## Cs2KAuO2 (P42/mnm)
HSE06 results
calculated band gap: 2.71 eV

## Hf₃ZrPt₄ (Pm, monoclinic)
r²SCAN results
formation energy from the elements: -1.20 eV/atom

## WFe₅Si₄ (P4/mmm, tetragonal)
r²SCAN results
electronic density of states N(EF) with SO coupling: 0.23 per eV per atom
cohesive energy Ec including the spin-orbit interaction: 5.10 eV/atom

## Li₂Sr₄Al₂Ta₂ON₈ (P2₁/c, monoclinic)
r²SCAN results
occupation n_2p per N atom: 4.5
occupied N 2p band center relative to the valence band maximum: -2.03 eV